First-principles data

We ran PW91 on CsCl-type LaMg and found that its electronic density of states near the Fermi level (within about 0.4 eV) is 1.054 states/eV per atom. We ran PBE on silicon on a lattice site (Si_Ge) (site 1 of 2) in R8 germanium (1-in-32 replacement) and found that its electronic density of states near the Fermi level (within about 0.4 eV) is 0.140 states/eV per atom. We ran PBE on Nb substituting for Hf in HfTiC2 [R-3m] (25% Nb) and found that its electronic density of states near the Fermi level (within about 0.4 eV) is 0.193 states/eV per atom. We ran TPSS on a neutral Mg vacancy (next to 9 Mg and 3 Pb) in Mg5Pb [R32] (24-atom cell) (remark: doubtful) and found that its electronic density of states near the Fermi level (within about 0.4 eV) is 0.441 states/eV per atom. We ran LDA on a neutral interstitial boron atom (B_i) in TiP-type zirconium monoarsenide [#194] (32-atom host supercell) and found that its electronic density of states near the Fermi level (within about 0.4 eV) is 0.433 states/eV per atom. We ran r2SCAN+rVV10+SOC on HfZrTi2N4 [#47] and found that its electronic density of states near the Fermi level (within about 0.4 eV) is 0.398 states/eV per atom. When copper-site lead (Pb_Cu) in SrCuP [#194] (1-in-8 replacement) is calculated with revPBE, the electronic density of states near the Fermi level (within about 0.4 eV) is 0.198 states/eV per atom. We ran LDA on PdPtSi2 [#26] and found that its electronic density of states near the Fermi level (within about 0.4 eV) is 0.253 states/eV per atom. When PbCdTe2 [#166] is calculated with PBE (remark: doubtful: the average over energy may be far from the value at the Fermi level itself, and can even change the other way), the electronic density of states near the Fermi level (within about 0.4 eV) is 0.146 states/eV per atom. We ran PBEsol on a neutral C interstitial in V2H [I41/amd] (24-atom cell) and found that its electronic density of states near the Fermi level (within about 0.4 eV) is 0.575 states/eV per atom. When tin-site bismuth (Bi_Sn) (3-fold site) in Ge2Si3C3Sn2 [#160] (1-in-8 replacement) is calculated with PBE, the electronic density of states near the Fermi level (within about 0.4 eV) is 0.126 states/eV per atom. When carbon-site boron (B_C) in Nb2CN [#44] (with 12.5% boron) is calculated with r2SCAN, the electronic density of states near the Fermi level (within about 0.4 eV) is 0.526 states/eV per atom. We ran PBE on titanium-site tungsten (W_Ti) in B2 TiRu [#221] (1-in-16 replacement) and found that its electronic density of states near the Fermi level (within about 0.4 eV) is 0.381 states/eV per atom. We ran r2SCAN on δ-niobium nitride and found that its electronic density of states near the Fermi level (within about 0.4 eV) is 0.442 states/eV per atom. We ran PBE on a neutral H interstitial in PbSiGe2 [R3m] (28-atom cell) and found that its electronic density of states near the Fermi level (within about 0.4 eV) is 0.228 states/eV per atom. We ran revTPSS on a neutral boron vacancy (V_B) (next to 4 N) in AlB2N2P [#44] (30-atom host supercell) and found that its electronic density of states near the Fermi level (within about 0.4 eV) is 0.077 states/eV per atom.